DFT results

crystal  symmetry  system  theory  remark  result
Ca2NbN3  C2/c, no. 15  -  SevenNet-0 (machine-learned potential)  -  bulk modulus 114 GPa
Rb2CaCl2I2  I4/mmm, no. 139  -  PET-MAD-S 1.6 (machine-learned potential)  -  elastic constant C44 4.33 GPa; Poisson's ratio (Hill average) 0.271; longitudinal speed of sound in a polycrystal 2.884 km/s; transverse speed of sound in a polycrystal 1.616 km/s; elastic Debye temperature 158.7 K
Cs2Rb2HgBi2  R-3m, no. 166  Te-for-Bi substitution (TeBi), 1 in 8  HSE06  -  substitution energy -0.7 eV
ScAg4  I4/m  -  BLYP  -  density of states within about 0.4 eV of the Fermi level 0.371 states/eV per atom
MgPt5As  P4/mmm  -  vdW-DF  -  density of states within about 0.4 eV of the Fermi level 0.441 states/eV per atom
YAgOSe  R-3m, no. 166  Cl-for-Se substitution (ClSe), 1 in 8  r2SCAN+rVV10  doubtful: the moment doesn't fit the electron count, so bands are partly filled on this k-mesh  net spin moment of the cell 0.706 μB; largest spin moment on one atom 0.054 μB
pyrite-type PbO2  Pa-3  (110) surface, 3.8 Å film  PBEsol  -  mean distance to the nearest neighbour 2.073 Å; distance between the film's outermost nuclei 2.960 Å; shortest distance between two atoms 2.039 Å
Zr2Sn  I4/mcm, no. 140  -  PET-OMat-S (machine-learned potential)  -  formation energy -0.4 eV/atom
Sc3P(010) slab  Pnma, no. 62  8.3 Å film  PBEsol  -  surface energy 1.6 J/m2
ordered In0.5Ga0.5S(001) slab  C2/c, no. 15  11.9 Å film  PET-OMAD-S (machine-learned potential)  -  surface energy 0.5 J/m2
Ba2Mg3In4Al  P-4m2, no. 115  -  HSE06  -  density of states within about 0.4 eV of the Fermi level 0.373 states/eV per atom
MgIn2Se4  I-4, no. 82  Hg-for-In substitution (HgIn) (site 1 of 2), 1 in 10  MACE-MPA-0 (machine-learned potential)  -  substitution energy 1.4 eV
MgCu2SnSe4  P-42m, no. 111  -  MACE-MPA-0 (machine-learned potential)  -  formation energy -0.5 eV/atom
Cd4Hg3Te7  R3m, no. 160  Mn-for-Cd substitution (MnCd) (site 3 of 4), 1 in 12  r2SCAN+rVV10  -  net spin moment of the cell 5 μB; largest spin moment on one atom 4.547 μB
YGa3Al2(10-10) slab  P-3m1, no. 164  3.9 Å film  r2SCAN+SOC  -  work function 4.4 eV
CaMgSb(100) slab  I4/mmm, no. 139  6.6 Å film  MS-PBEl  -  density of states within about 0.2 eV of the Fermi level 0.402 states/eV per atom